Simulation summary

(11-26) Ti₃MnTe₆ surface in R-3; r2SCAN; surface energy: 0.3 J/m2
Na4TiTeSe3 in Pnma, (011) surface; r²SCAN+rVV10; surface energy: 0.4 J/m2
Na3IrAu2Sn3 in P-62m, (11-20) surface; r2SCAN; surface energy: 0.7 J/m2
(110) Ga₁₂Cd₁₁Ag₁₂EuTe₃₆ surface in Cm; r²SCAN+rVV10; surface energy: 0.5 J/m2
(411) InK₃As₂ surface in Ibam; r²SCAN+rVV10 (remark: perhaps lowered by a distortion); surface energy: 0.4 J/m2
(11-20) SnPbGa₁₅Sb₁₅ surface in R3m; r²SCAN+rVV10; surface energy: 0.9 J/m2
(10-10) V₆Sr₄Ba₆O₂₅ surface in P3; r2SCAN; surface energy: 0.7 J/m2
NaInSe2 in R-3m, (10-17) surface; r²SCAN+rVV10; surface energy: 0.5 J/m2
(100) TiTaVIr₃Ge₂Bi surface in Cm; r2SCAN (remark: may be polar); surface energy: 1.7 J/m2
(310) Be₁₀Cd₉PbTe₂₀ surface in I-4; r²SCAN+rVV10; surface energy: 0.4 J/m2
BaSrGe3 in Cmcm, (010) surface; r2SCAN; surface energy: 0.4 J/m2
(211) Ti₃ON₃ surface in Pm-3m; r²SCAN+rVV10; surface energy: 0.7 J/m2
(10-11) AlGaGe₂Se₂ surface in R3m; r²SCAN+rVV10; surface energy: 0.8 J/m2
(22-3) GaCuTeS surface in Cc; r²SCAN+rVV10; surface energy: 0.6 J/m2
(100) SnMgKRbS₄ surface in I222; r2SCAN; surface energy: 0.3 J/m2
(110) NiLaGe₂ surface in Cmcm, no spin; r2SCAN; surface energy: 1.2 J/m2